gas-phase reaction BiEt2 → BiEt + Et by CCSD(T)//PBE0-D3(BJ) (remark: not checked against measurements) → bond dissociation enthalpy at 298 K 156.3 kJ/mol
gas-phase reaction HfCl3(OSiMe3) → HfCl3 + OSiMe3 by r2SCAN-D4//PBE0-D3(BJ) (remark: not checked against measurements) → bond dissociation enthalpy at 298 K 569.5 kJ/mol
gas-phase reaction TiBr(OMe)3 → Ti(OMe)3 + Br by r2SCAN-D4//PBE0-D3(BJ) → bond dissociation enthalpy at 298 K 380.1 kJ/mol
gas-phase reaction Sn(allyl)Cl3 → SnCl3 + allyl by CCSD(T)//PBE0-D3(BJ) (remark: not checked against measurements; the program warned about an electronic state) → bond dissociation enthalpy at 298 K 227.4 kJ/mol